With r²SCAN, we obtain for orthorhombic YPdGa4 (Cmcm) a 11 component of the elastic stiffness tensor in Voigt notation of 151 GPa, a 12 component of the elastic stiffness tensor in Voigt notation of 56.5 GPa, a 13 component of the elastic stiffness tensor in Voigt notation of 77.6 GPa, a 22 component of the elastic stiffness tensor in Voigt notation of 190 GPa, a 23 component of the elastic stiffness tensor in Voigt notation of 57.0 GPa and a 33 component of the elastic stiffness tensor in Voigt notation of 132 GPa.
Calculations on tetragonal ordered MgSe0.5S0.5 (I-42d) with r²SCAN yield a bulk/shear modulus ratio of 2.82, a longitudinal speed of sound of 5.44 km s⁻¹, a transverse speed of sound of 2.67 km s⁻¹, an average sound velocity of 3.00 km s⁻¹, a T_Debye of 308 K and a glass limit of κ_lat of 0.71 W m⁻¹ K⁻¹.
With r2SCAN with spin–orbit coupling, we obtain for tetragonal Ag5AlF8 (I-4) a r²SCAN energy gap with spin-orbit interaction of 0.82 eV.
Calculations on tetragonal MgZr2Rh5B2 (P4/mbm) with r²SCAN yield an optical dielectric constant (real part, 633 nm) of -0.05 and an imaginary part of the dielectric function at 633 nm of 22.